First-principles data

Q: What does PBEsol on rescaled r2SCAN geometries give for migration of the N interstitial in cubic gold in Fm-3m (remark: the same calculation in r2SCAN missed its lab check on diffusivities)?
A: The classical energy barrier to three-dimensional migration (no ZPE) is 0.72 eV and the migration energy Em for three-dimensional diffusion including r2SCAN ZPE is 0.69 eV.

Task: estimate the r2SCAN+rVV10 on rescaled r2SCAN geometries result for migration of the Br interstitial in cubic palladium in Fm-3m (remark: not checked against measurements; run without spin, though r2SCAN would give the crystal moments; the small cell strains the interstitial, raising its energy; the small cell strains the saddle, raising its energy; the barrier differs much at the rougher settings that chose the path).
Answer: classical energy barrier to three-dimensional migration (no ZPE) 0.46 eV and migration energy Em for three-dimensional diffusion including r2SCAN ZPE 0.44 eV

Task: estimate the PBEsol on rescaled r2SCAN geometries result for migration of the N interstitial in orthorhombic dimolybdenum carbide in Pbcn (stable configuration: substitutional N on the C sublattice plus the ejected C atom) (remark: not checked against measurements; the lowest interstitial has a host atom off its site, which may take a high barrier to reach; in the undisturbed crystal it would dissolve less, bind to vacancies more strongly and perhaps move faster; reaching this path from the most stable site may cost more).
Answer: classical energy barrier to three-dimensional migration (no ZPE) 2.82 eV and migration energy Em for three-dimensional diffusion including r2SCAN ZPE 2.84 eV

Task: estimate the PBEsol on rescaled r2SCAN geometries result for migration of the O interstitial in hexagonal tantalum disilicide in P6222 (remark: not checked against measurements; reaching this path from the most stable site may cost more).
Answer: classical energy barrier to three-dimensional migration (no ZPE) 0.61 eV and migration energy Em for three-dimensional diffusion including r2SCAN ZPE 0.60 eV

Task: estimate the RPBE on rescaled r2SCAN geometries result for migration of the B interstitial in cubic Mo3Al in Pm-3n (remark: not checked against measurements).
Answer: classical energy barrier to three-dimensional migration (no ZPE) 0.57 eV and migration energy Em for three-dimensional diffusion including r2SCAN ZPE 0.53 eV